r2SCAN meta-GGA run on MgTiSi2O7 (space group C2) finished: heat of formation = -3.2 eV/atom
GGA-PBEsol run on CePtGa2 (space group Cmcm) (remark: doubtful: the average over energy may be far from the value at the Fermi level itself, and can even change the other way) finished: D(E) averaged from about 0.2 eV below to about 0.2 eV above E_F = 1.556 states/eV per atom